Computed values

Compound & Symmetry & Theory & Remark & Result \\
\hline
NpZnRbTe3 & Cmcm, #63 & r2SCAN+rVV10 & - & magnitude of CQ(Zn) 9.39 MHz; frequency of the uppermost Zn NQR line 2.70 MHz \\
NaCl-type scandium antimonide & - & r2SCAN+rVV10 & metallic, and in good metals electrons carry most of the heat & r²SCAN Wiedemann-Franz electronic thermal conductivity κel at 300 K 44 W/m·K; Pugh ratio (K/G) 1.73; longitudinal elastic wave velocity (vl) 4.84 km/s; transverse sound velocity 2.77 km/s; average sound velocity 3.07 km/s; characteristic Debye temperature Θ 312 K; amorphous limit of the lattice thermal conductivity 0.67 W/m·K \\
Sn4AuAg & I-4m2, #119 & DFT-r2SCAN & - & shortest Au–Sn bond length 2.79 Å; shortest Ag–Sn bond length 2.81 Å \\
Ni2Hf2Sb & P4/mbm, #127 & DFT-r2SCAN & - & magnitude of CQ(Ni) 10.9 MHz; frequency of the uppermost Ni NQR line 5.99 MHz; EFG tensor eigenvalue Vzz for Sb -9.09 ×10²¹ V/m²; EFG asymmetry parameter η at the Sb site 0.00; magnitude of CQ(Sb) 119 MHz; frequency of the uppermost Sb NQR line 35.8 MHz \\